First-principles data

bare α-Al2O3(0001), Si atom (in C6H16NSi; bonded to 2 H and N, and to 2 O of the surface) of the adsorbed product of the step SiH3* → SiH2* + H* (earlier: SiH3(NiPr2) dissociates at its bond to NiPr2), coverage 0.73 per nm² by PBEsol ΔSCF on r2SCAN+rVV10 geometries (remark: its lab check passed, but had no case like this; the product may have lower forms) → Si 2p3/2 binding energy (referenced to the vacuum level of the adsorbate-free surface, calibrated to one measured line) 106.09 eV
bare Si(100) in the p(2×2) buckled-dimer reconstruction, surface Si atom (bonded to 3 Si, and to C of the adsorbate; 0.3 Å below the adsorbate-free surface's top heavy atom; one of 2 alike) beside intact adsorbed phenol, coverage = 0.85/nm2 by PBEsol ΔSCF on r2SCAN+rVV10 geometries → Si 2p3/2 binding energy (referenced to the vacuum level of the adsorbate-free surface, calibrated to one measured line) 104.36 eV, Si 2p3/2 BE shift from the substrate signal 0.02 eV
clean C54 TiSi₂(001) surface, surface Si atom (bonded to Si and Ti, and to N and Co of the adsorbate; 0.3 Å above the adsorbate-free surface's top heavy atom) beside reacted Co(CO)3(NO) (split into C3CoO3 (on Si and Ti), N (on Si and Ti) and O (on Si and Ti)), coverage = 0.64/nm2 by r2SCAN ΔSCF on r2SCAN+rVV10 geometries (remark: its lab check passed, but had no case like this; the thin slab distorts; the surface is metastable, as it has a lower form; other products may be lower) → Si 2p3/2 binding energy (referenced to the Fermi level, calibrated to one measured line) 100.14 eV, Si 2p3/2 BE shift from the substrate signal 1.17 eV, Si 2p3/2 BE shift from the substrate line (initial-state part only) 1.08 eV, final-state contribution to the Si 2p3/2 core-level shift relative to the substrate peak 0.09 eV
fluorinated monoclinic HfO2(-111), with 18.3 F per nm², Si atom (bonded to 3 H and N; Si-N 1.75 Å; one of 2 alike) of intact adsorbed trisilylamine, coverage 0.76 per nm² by r2SCAN ΔSCF on r2SCAN+rVV10 geometries (remark: its lab check passed, but had no case like this; the surface is metastable, as it has a lower form; a bond of the surface opens) → Si 2p3/2 binding energy (referenced to the vacuum level of the adsorbate-free surface, calibrated to one measured line) 106.72 eV
hydroxylated anatase TiO₂(001) slab with 4.7 terminally bound OH per nm² of surface, Si atom (bonded to 2 H and 2 Cl, and to O of the surface) of intact adsorbed SiH2Cl2, coverage = 0.78/nm2 by r2SCAN ΔSCF on r2SCAN+rVV10 geometries (remark: its lab check passed, but had no case like this; the real surface's full reconstruction is left out; partly dissociated, with a bond stretched by over 18%) → Si 2p3/2 binding energy (referenced to the vacuum level of the adsorbate-free surface, calibrated to one measured line) 107.64 eV
Si₀.₅Ge₀.₅(100)-(2×1):Cl with one Cl per dimer atom, surface Si atom (bonded to 3 Ge, and to F of the adsorbate; 3.3 Å below the adsorbate-free surface's top heavy atom) beside reacted ClF3 (split into Cl (on Si) and 3 × F (on Si)), coverage = 0.82/nm2 by HSE06 ΔSCF on r2SCAN+rVV10 geometries (remark: one random arrangement of the alloy; other products may be lower) → Si 2p3/2 binding energy (referenced to the vacuum level of the adsorbate-free surface, calibrated to one measured line) 106.43 eV, Si 2p3/2 BE shift from the substrate signal 0.99 eV
clean β-Si₃N₄(0001) surface, surface Si atom (bonded to 3 N, and to O of the adsorbate; 0.2 Å below the adsorbate-free surface's top heavy atom) beside reacted Mo(CO)6 (split into C5MoO5 (on N and Si) and CO (on N and Si)), coverage = 0.67/nm2 by PBEsol ΔSCF on r2SCAN+rVV10 geometries (remark: its lab check passed, but had no case like this; the surface is metastable, as it has a lower form; other products may be lower) → Si 2p3/2 binding energy (referenced to the vacuum level of the adsorbate-free surface, calibrated to one measured line) 107.90 eV, Si 2p3/2 BE shift from the substrate signal 1.17 eV
clean Ir(111), Si atom (bonded to 3 H, and to Ir of the surface) of intact adsorbed SiH3, coverage = 0.98/nm2 by RPBE ΔSCF on r2SCAN+rVV10 geometries (remark: its lab check passed, but had no case like this; at best metastable, as a reacted form is lower) → Si 2p3/2 binding energy (referenced to the Fermi level, calibrated to one measured line) 98.90 eV
clean bixbyite In₂O₃(111) surface, Si atom (in Cl2HSi; bonded to H and 2 Cl, and to O of the surface) of reacted SiHCl3 (split into Cl2HSi (on O) and Cl (on In)), coverage = 0.56/nm2 by r2SCAN ΔSCF on r2SCAN+rVV10 geometries (remark: its lab check passed, but had no case like this; other products may be lower) → Si 2p3/2 binding energy (referenced to the vacuum level of the adsorbate-free surface, calibrated to one measured line) 108.27 eV
NH-terminated TiN(111) (1 ML of NH on the sites of the next N layer), Si atom (in C4H13N2Si; bonded to H and 2 N, and to N of the surface) of the adsorbed product of the step N-H* + SiH(NMe2)3 → N-SiH(NMe2)2* + HNMe2, coverage = 1.08/nm2 by PBEsol ΔSCF on r2SCAN+rVV10 geometries (remark: its lab check passed, but had no case like this; an idealized termination; the product may have lower forms; the hole is probably overscreened in this small cell) → Si 2p3/2 binding energy (referenced to the Fermi level, calibrated to one measured line) 101.38 eV
adsorbate-free CoSi₂(111) cut to expose an intact Si-Co-Si sandwich layer, surface Si atom (bonded to 3 Co and 2 Si, and to I and Ti of the adsorbate; level with the adsorbate-free surface's top heavy atom; one of 2 alike) beside intact adsorbed TiI4, coverage = 0.91/nm2 by RPBE ΔSCF on r2SCAN+rVV10 geometries (remark: its lab check passed, but had no case like this; partly dissociated, with a bond stretched by over 18%; at best metastable, as a reacted form is lower) → Si 2p3/2 binding energy (referenced to the Fermi level, calibrated to one measured line) 99.22 eV, Si 2p3/2 BE shift from the substrate signal -0.28 eV
hydroxylated wurtzite ZnO(0001) (5.6 bridging OH/nm²), Si atom (bonded to 4 F, and to O of the surface) of intact adsorbed SiF4, coverage = 0.92/nm2 by r2SCAN ΔSCF on r2SCAN+rVV10 geometries (remark: its lab check passed, but had no case like this; the slab has an unscreened polarization field; the slab's own field lowers the top's lines by roughly 0.2 eV against the substrate's; a bond of the surface opens) → Si 2p3/2 binding energy (referenced to the vacuum level of the adsorbate-free surface, calibrated to one measured line) 107.26 eV
4H-SiC (112̄0), clean, surface Si atom (bonded to 3 C, and to O of the adsorbate; level with the adsorbate-free surface's top heavy atom; one of 2 alike) beside reacted acetylacetone (enol) (split into C5H7O2 (on C and Si) and H (on C)), coverage = 0.93/nm2 by r2SCAN ΔSCF on r2SCAN+rVV10 geometries (remark: other products may be lower) → Si 2p3/2 binding energy (referenced to the vacuum level of the adsorbate-free surface, calibrated to one measured line) 105.44 eV, Si 2p3/2 BE shift from the substrate signal -0.09 eV, Si 2p3/2 BE shift from the substrate line (initial-state part only) -0.42 eV, final-state contribution to the Si 2p3/2 core-level shift relative to the substrate peak 0.33 eV
bare Au(111), Si atom (in ClH2Si; bonded to 2 H and Cl, and to Au of the surface) of the adsorbed product of the step SiH2Cl2 → SiH2Cl* + Cl*, coverage 0.86 per nm² by RPBE ΔSCF on r2SCAN+rVV10 geometries (remark: its lab check passed, but had no case like this; the real surface's full reconstruction is left out; the product may have lower forms) → Si 2p3/2 binding energy (referenced to the Fermi level, calibrated to one measured line) 100.07 eV
0.25 ML O(hcp)/Ru(0001)-(2×2), Si atom (bonded to 4 Br, and to O of the surface) of intact adsorbed SiBr4, coverage = 0.99/nm2 by PBEsol ΔSCF on r2SCAN+rVV10 geometries (remark: its lab check passed, but had no case like this; at best metastable, as a reacted form is lower) → Si 2p3/2 binding energy (referenced to the Fermi level, calibrated to one measured line) 102.01 eV
α-quartz SiO2(0001) with 9.7 F per nm², surface Si atom (bonded to 2 F and 2 O, and to O of the adsorbate; 1.2 Å below the adsorbate-free surface's top heavy atom) beside intact adsorbed MeOH, coverage = 0.70/nm2 by PBEsol ΔSCF on r2SCAN+rVV10 geometries (remark: its lab check passed, but had no case like this) → Si 2p3/2 binding energy (referenced to the vacuum level of the adsorbate-free surface, calibrated to one measured line) 109.81 eV, Si 2p3/2 BE shift from the substrate signal 0.41 eV